DFT results

[evGW@r2SCAN] RbPtO6I [#149]: computed smallest direct gap = 5.128 eV